## CsPu2O6 (P-1)
r²SCAN+U results
total magnetic moment per atom: 0.56 μB per atom

## C9H25NOPbSi2 (P-1)
r²SCAN+rVV10 results
effective mass of holes at an angle of 11° to [1−1−1]: 14 m0
hole effective mass at 29° from the a axis: 30 m0

## C5H3N3O2 (P21/c)
HSE06 results
calculated smallest valence-to-conduction band separation at the same k-point: 4.11 eV
calculated band-gap energy (incl. SOC): 4.11 eV

## TiTe (Pnma)
r2SCAN results
K/μ: 1.12
longitudinal speed of sound: 4.17 km s⁻¹
sound velocity v_T (shear mode): 2.66 km s⁻¹
Debye sound velocity v_D: 2.93 km s⁻¹
Debye temperature T_D: 309 K
minimum lattice thermal conductivity κ_min: 0.66 W/(m K)

## CaPt2ZnGa (I-4m2)
r2SCAN results
ε_2^inter(3 eV): 10
ε_2^inter(5 eV): 4.7

## Zr2Ni3Si4 (Cmce)
r2SCAN results
average volume per atom: 13.5 Å3/atom

## NiPd2Pt (C2/m)
r2SCAN results
absolute local spin moment on Ni including SOC: 1.13 μ_B
absolute local spin moment on Pd including SOC: 0.31 μ_B
absolute local spin moment on Pt including SOC: 0.31 μ_B
total spin magnetic moment with spin-orbit coupling: 1.93 μB per formula unit

## Mg2Ru5GaP2 (P4/mbm)
r2SCAN results
nearest-neighbour bond length d(Ru–P): 2.26 Å
nearest-neighbour bond length d(Ru–Ga): 2.60 Å
nearest-neighbour bond length d(Mg–P): 2.69 Å

## Na2CaV4O12 (P4/nbm)
r²SCAN+SOC results
spin splitting ΔE_VB: 0.00 meV
spin-splitting coefficient α_VB: 0.00 eV Å
spin splitting Δ_CB: 0.00 meV
coefficient α of the linear-in-k spin splitting in the conduction band: 0.00 eV Å

## TiCu2Au2 (C2/m)
r2SCAN results
worst-axis ρ_0λ: 26.0 ×10⁻¹⁶ Ω m²

## Ba4YRe2O12 (R-3m)
r2SCAN results
density of states at the Fermi level with spin-orbit coupling: 0.33 per eV per atom

## LaAu3Sc4O12 (Im-3)
r2SCAN results
average Bader volume of La: 17.0 Å^3
average Bader volume of Au: 16.4 Å^3
average Bader volume of Sc: 8.2 Å^3
average Bader volume of O: 11.9 Å^3